Compound & Symmetry & Case & Method & Remark & Result \\
\hline
Ti5Ge3N & P63/mcm & C substituting for N, 1 in 4 & SevenNet-l3i5 (machine-learned potential) & - & ΔE$_{sub}$ 1.77 eV \\
Ga$_{4}$Al$_{2}$PAs$_{5}$ & P1 & neutral P-on-Al antisite defect (P$_{\mathrm{Al}}$) (site 1 of 2), 24-atom cell, from the pure elements & DFT (PBEsol) & doubtful & defect formation energy 2.44 eV \\
Rh2In9 & P21/c & Pt substituting for Rh, 1 in 8 & DFT (r2SCAN) & - & density of states N(E) averaged over approximately E$_{F}$ ± 0.4 eV 0.316 states/eV per atom \\
Co$_{8}$Sn & I4/mmm & (1 0 1) face, 9.7 Å film & r²SCAN+rVV10 & doubtful: it includes the strain energy of another functional's geometry & E$_{surf}$ 2.40 J m⁻² \\